First-principles data

Crystal & Space group & Functional & Result \\
\hline
tetragonal Ag$_{2}$Ga$_{2}$Bi & I4/mmm & r2SCAN meta-GGA & B$_{0}$ 70 GPa \\
green phase BaYb$_{2}$CuO$_{5}$ & - & r2SCAN meta-GGA & Yb-projected spin moment magnitude from a calculation with spin-orbit coupling 0.82 Bohr magnetons; Cu-projected spin moment magnitude from a calculation with spin-orbit coupling 0.60 Bohr magnetons \\